Computed values

crystal, space group, case, functional, remark, result
monoclinic HfO₂, -, "S–La defect pair (S_{O}–La_{Hf}), charge 0, spin 1/2, on the O site with 3 Hf at a mean 2.08 Å, about C1 symmetry, nucleus: Hf with 6 O at 2.05 to 2.20 Å and 1 S at 2.49 Å, 2.49 Å from the atom with the most spin", r2SCAN on HSE06 geometries, this charge is never the stable one, atomic spin population (Voronoi partitioning) 0.000 electrons
4H-SiC, P63mc, "Hg on Si's site, 4H polytype, charge +1, spin 3/2, on the hexagonal site of Si, about C3v symmetry, nucleus: Si with 4 C at 1.86 to 1.89 Å, 1.86 Å from the atom with the most spin, mean of 6 alike", HSE06, -, atomic spin population (Voronoi partitioning) 0.009 electrons; spin-up minus spin-down s occupation in the atom's PAW sphere -0.002 electrons; atomic p spin population ρp (PAW sphere) -0.004 electrons; d contribution to the site's PAW-sphere spin magnetisation 0.010 electrons